First-principles data

Ti6CuAgN2 [Pmmn], element: Cu
functional: r2SCAN meta-GGA
field gradient Vzz at Cu: 4.22 10²¹ V/m²
asymmetry η of the gradient at Cu: 0.74
quadrupole coupling of ⁶³Cu: 22.47 MHz
quadrupole resonance frequency of ⁶³Cu: 12.23 MHz